{"formula": "CoCu6", "sg": "R-3, No. 148", "xc": "EAM (force field)", "min. optical phonon freq. at Γ (imag. as negative) [cm-1]": 138.1}
{"formula": "Hf2CSb", "sg": "P63/mmc, No. 194", "xc": "SevenNet-0 (machine-learned potential)", "min. optical phonon freq. at Γ (imag. as negative) [cm-1]": 41.79}
{"formula": "K5AgO2Se", "sg": "P4/mmm", "xc": "AM05", "volume per atom [A^3/atom]": 28.6}
{"formula": "Cu2TiS3", "sg": "Cc, No. 9", "case": "constrained to the Cu2SnS3 lattice", "xc": "PBEsol", "directional harmonic mean hole mass ⟨1/m_h*⟩⁻¹ [m₀]": 0.997}